[r2SCAN+D3(BJ)] ZrSSe (No. 156), N_Se defect (site 5 of 5), 1/15 substitution: substitutional energy = 1.13 eV
[vdW-DF-cx] Ba3LaSr4Zn2 (No. 38) (remark: doubtful: it includes the strain energy of another functional's geometry): E_f = 0.06 eV per atom
[HSE06] Y4CoAg (No. 15): calculated energy gap = 0.00 eV
[optPBE-vdW] Hf2Co3Ge (P63/mmc), (10-10) surface, 4.3 Å film: calculated energy gap = 0.00 eV
[MS0] double perovskite Ba2CaTeO6 (110) surface, film 8.9 angstroms in thickness: calculated energy gap = 2.79 eV
[HISS+SOC] Cs2TiF4Cl2 (C2/m), (010) surface, 3.4 Å film: calculated energy gap = 5.63 eV
[HSE06] YMnPt6 (P4/mmm), neutral Pt vacancy (next to 2 Mn, 8 Pt and 2 Y), 32-atom cell: density of electronic states g(E) within roughly 0.4 eV on either side of the Fermi level = 0.509 states/eV per atom, electron spin polarization in an energy window around E_F = 3.14 %, maximum local spin moment = 4.398 μB
[r2SCAN+rVV10] SrMgSi (100) surface (No. 62), film 15.5 angstroms in thickness: VBM depth below vacuum = 4.33 eV
[r²SCAN] RuPdP (No. 216): cell parameter a = 5.561 Å, mass per unit volume = 9.208 g/cm^3, ⟨d_NN⟩ = 2.408 Å, minimum atomic pair distance r_min = 2.408 Å
[r²SCAN] MoCr3Rh4 (100) surface (No. 139), film 9.3 angstroms in thickness (remark: not the ground state; doubtful): calculated energy gap = 0.00 eV
[PBEsol] In4PAs2Sb (I-42m), (100) surface, 12.3 Å film: surface energy γ = 0.83 J/m2
[PBEsol] TiVN (No. 65): volume per atom = 11.2 Å³/atom
[r²SCAN] Nb4WCr3N4 (No. 38): cell parameter a = 3.034 Å, b-axis lattice constant = 6.060 Å, lattice constant c = 14.95 Å
[MACE-MPA-0 (machine-learned potential)] Ti6NO (No. 163), Vac_O⁰ defect, relative to the pure elements, supercell of 64 atoms: energy of formation = 5.94 eV
[rVV10] alpha-arsenic telluride (No. 12), Y_Te defect (site 3 of 3), 1/18 substitution (remark: doubtful): substitutional energy = -1.65 eV
[r²SCAN] Ag4Cu (001) surface (No. 15), film 4.6 angstroms in thickness: ⟨d_NN⟩ = 2.689 Å, film thickness measured between the outermost atomic centers = 2.421 Å, minimum atomic pair distance r_min = 2.488 Å
[PBEsol] ScAgTe2 (11-20) surface (No. 160), film 6.3 angstroms in thickness: conduction band minimum below the vacuum level = 4.43 eV
[PBEsol] TaNb3Co2Si4 (No. 5) (remark: doubtful: it relaxed to a cell whose proportions differ from the given one's by over 8%): E_f = -0.76 eV per atom
[r2SCAN-L] La2Ni2Ga (Cmmm), (110) surface, 11.3 Å film: density of electronic states g(E) within roughly 0.2 eV on either side of the Fermi level = 0.751 states/eV per atom
[PBEsol] Ba2PN3 (No. 2): bulk modulus = 83 GPa
[PBEsol] InAl5Sb6 (Pm), neutral Sb vacancy (site 5 of 6), 24-atom cell (remark: doubtful): total magnetic moment per cell = 0.216 μB, maximum local spin moment = 0.027 μB
[PBEsol] LaAgInGa (No. 216): calculated energy gap = 0.00 eV
[r²SCAN] Ba3Ru2NiO9 (No. 164), Fe_Ru defect, 1/4 substitution (remark: not the ground state; doubtful): substitutional energy = 0.05 eV
[PET-MAD-S 1.6 (machine-learned potential)] InGa4PAs4 (Imm2): Debye characteristic temperature from elastic data = 316.2 K